HIr4Li5 (P6_3/mmc) was studied in r²SCAN+rVV10, from the Fermi surface, where its ⟨ωp⟩ equals 6.91 eV.